{"formula": "Be3SeTe5Zn3", "sg": "#156", "case": "Bi_Te defect (site 5 of 5), 1/15 substitution", "xc": "HSE06", "remark": "doubtful: it includes the strain energy of another functional's geometry", "substitution energy [eV]": 2.14}
{"formula": "calcium iridium oxide Ca2Ir3O8", "sg": "#166", "case": "Na_Ca defect, 1/4 substitution", "xc": "GGA-PBEsol", "density of states within about 0.4 eV of the Fermi level [states/eV per atom]": 0.609}
{"formula": "cadmium indium aluminum oxide Cd2InAl3O8", "sg": "#8", "xc": "r²SCAN", "calculated widest gap near the Fermi level [eV]": 1.734, "calculated gap between filled and empty levels [eV]": 1.734}
{"formula": "BaZn2InSn intermetallic", "case": "slab model of the (100) surface, slab thickness of about 9 Å, indexed in the ordered cell, In atoms nearest the surface replaced with Ga", "xc": "HSE06", "calculated band gap [eV]": 0.00}